optB88-vdW//rev-vdW-DF2 run on elementary step CH₂CC* → CHCC* + H* at the Hf/N-terminated (100) surface of HfN (remark: the same calculation in rev-vdW-DF2 missed its lab check) finished: transition-state energy relative to the adsorbed reactant = 1.25 eV